Task: estimate the r2SCAN+rVV10 result for F-passivated Si(111) slab, one F per top Si atom, with 3.5 F per square nanometre adsorbed on it (simulation cell with a 1.15 nm² cross-section parallel to the surface) (remark: a rebuilt layer, which a real surface needn't reach; from a provisional projection).
Answer: initial-state average ICOHP of the back bonds to Si left unbroken, for surface Si that gains 1 added F neighbours -5.70 eV and ICOHP_avg,after of retained Si–Si back bonds for surface Si coordinated by 1 added F -5.68 eV